Simulation summary

With PBE, we obtain for Fe2HfMgPt2 (Imm2) a near-Fermi-level density of states (DOS, window half-width ≈ 0.2 eV) of 0.726 states/eV per atom, a spin polarization near E_F of -29.98 % and a largest local magnetic moment (spin contribution) of 2.427 μ_B.
Calculations on CaF7InMn (C2/c) with PBE+U yield a computed k-mesh bandgap (can be wider than the actual bandgap, values under 0.1 eV given as 0) of 2.54 eV.